| Crystal | Symmetry | Case | Method | Remark | Result |
|---|---|---|---|---|---|
| scheelite-type BaMoO4 | I41/a | Rh substituting for Mo, 1 in 4 | HISS | - | theoretical energy gap between occupied and unoccupied states 2.336 eV; total spin magnetic moment of the cell 1 Bohr magnetons; maximum local spin moment 0.439 Bohr magnetons |
| beta-plumbic oxide | No. 136 | Au-for-Pb substitution, 1 of 8 replaced | DFT (PBEsol) | - | theoretical energy gap between occupied and unoccupied states 0.000 eV |
| ZnCdSeTe | No. 160 | neutral Zn-on-Te antisite, 28-site supercell | DFT (PBEsol) | - | theoretical energy gap between occupied and unoccupied states 0.177 eV |
| Sn₂ZnHgSb₄ | No. 82 | - | DFT-LDA | - | theoretical energy gap between occupied and unoccupied states 0.000 eV |
| CsLi2H3O3 | P21/m | P substituting for O (site 2 of 3), 4.17% P | DD-RSH-CAM | - | theoretical energy gap between occupied and unoccupied states 3.985 eV; total spin magnetic moment of the cell 1 Bohr magnetons; maximum local spin moment 0.114 Bohr magnetons |
| Zn₂Au₂Ba₃As₄ | No. 164 | - | SOGGA | - | theoretical energy gap between occupied and unoccupied states 0.000 eV |
| zinc-blende gallium mononitride | - | Bi-for-Ga substitution, 1 of 27 replaced | DD-r2SCANH | - | theoretical energy gap between occupied and unoccupied states 1.508 eV |
| Zn₂Si₃₃C₃₅ | No. 1 | near configuration | HSE06 hybrid DFT | doubtful: the run may have ended in a false, metastable or unconverged electronic or spin state | theoretical energy gap between occupied and unoccupied states 0.000 eV |
| Hg₇Se₂Te₅ | No. 8 | Bi-for-Te substitution (site 2 of 5), 20% Bi-doped | vdW-DF-cx | - | theoretical energy gap between occupied and unoccupied states 0.000 eV |
| Ga₃NAs₂ | No. 20 | neutral vacant Ga site (next to 1 N), 24-site supercell | r2SCAN meta-GGA | - | theoretical energy gap between occupied and unoccupied states 0.000 eV |
| calcium selenite (CaSeO₃) | No. 14 | In-for-Se substitution, 1 of 8 replaced | HISS | - | theoretical energy gap between occupied and unoccupied states 3.076 eV; total spin magnetic moment of the cell 1 Bohr magnetons; maximum local spin moment 0.434 Bohr magnetons |
| orthorhombic calcium titanium trioxide | - | Sc-for-Ca substitution, 1 of 8 replaced | DD-RSH-CAM | - | theoretical energy gap between occupied and unoccupied states 0.000 eV |